Simulation summary

We ran HSE06 hybrid DFT on La on Hf's site next to Sn on Hf's site in monoclinic HfO2 in P21/c (charge 0, spin 1/2, about C1 symmetry, nucleus: Hf with 7 O at 2.00 to 2.34 Å, 2.17 Å from the atom with the most spin) (remark: the isotropic part lacks core polarization) and found that its smallest-magnitude principal value of the ¹⁷⁷Hf hyperfine tensor is -21.8 MHz, its ¹⁷⁷Hf principal hyperfine coupling constant (middle by magnitude) is -23.4 MHz and its hafnium-177 hyperfine interaction tensor eigenvalue farthest from zero is -25.0 MHz.